First-principles data

Cs3Sn2Cl7 (space group I4/mmm, No. 139) by HSE06 hybrid DFT -> calculated direct band gap 1.74 eV, calculated fundamental gap including spin–orbit effects 1.52 eV, calculated min. direct gap (incl. SOC) 1.52 eV
Y5PS4 (space group I4/m) by r2SCAN meta-GGA -> bulk modulus B 97 GPa